Formula & Space group & Theory & Enthalpy of mixing ΔH$_{mix}$ from the P4/nmm end members LiSrAs and AgSrAs [meV per atom] \\
\hline
LiAgSr2As2 & P-4m2 & SOGGA & -17.44 \\